First-principles data

InS, freestanding sheet, +0.8% biaxial strain in its plane / HSE / computed bandgap energy: 2.78 eV
ordered Ge0.5Si0.5O2 (Immm) / SevenNet-0+D3(BJ) (machine-learned potential) / E_f: -2.24 eV/atom
InSb3Te6, freestanding sheet / GGA-PBEsol / mean nearest-neighbour distance: 2.972 Å / height difference Δz between the highest and lowest atoms: 7.296 Å / unit cell dimension a: 4.242 Å / cell length b: 7.291 Å / In-site bond length averaged over the 6 nearest neighbours: 3.003 Å
L10 NiFe / r²SCAN / softest optical mode frequency at q = 0 (negative if unstable): 209.7 1/cm
Rb2PNO6 (Pm) / GGA-PBEsol / volume: 19.3 A^3/atom
SnSi2Ge3 (Cc), -0.75% biaxial strain in the (001) plane / r²SCAN / average electron effective mass: 0.27 m_0
Hf2GeSiO8 (I-4), -0.8% biaxial strain in the (001) plane / GGA-PBEsol / unit cell dimension a: 4.741 Å / c lattice constant: 10.48 Å / ρ_calc: 8.260 g/cm3 / mean nearest-neighbour distance: 1.779 Å / minimum first-shell distance around Ge: 1.765 Å / maximum distance from Ge to its first-shell neighbors: 1.765 Å
CsRb2Ni2F7 (I4/mmm) / r²SCAN / net magnetization: 0.00 μB/atom
CdZn3SSe3 (R3m), +1% uniaxial strain along [1-100] / DFT-LDA / computed minimum vertical band gap: 1.067 eV
Cd2ZnS3 (P3m1) / DFT-LDA / computed minimum vertical band gap: 1.103 eV
NiAgPt2 (P4/mmm) / GGA-PBEsol (remark: doubtful: it includes the strain energy of another functional's geometry) / E_f: 0.10 eV/atom
ordered AlP0.5As0.5 (R3m) / PBE+D3(BJ) / average electron effective mass: 0.32 m_0
VCoNiSi3 (R3m), +2.4% uniaxial strain along [0001] / r²SCAN / unit cell dimension a: 3.760 Å / c lattice constant: 38.53 Å / ρ_calc: 5.338 g/cm3 / mean nearest-neighbour distance: 2.321 Å / minimum first-shell distance around V: 2.306 Å / maximum distance from V to its first-shell neighbors: 2.698 Å
HfOS (P2_13) / GGA-PBEsol / incompressibility: 154 GPa
ScAgF4 (R-3m) / mBJ (remark: doubtful) / average electron effective mass: 2.38 m_0
Cd4BeTe5 (R3m) / PET-MAD-S 1.6 (machine-learned potential) / E_f: -0.51 eV/atom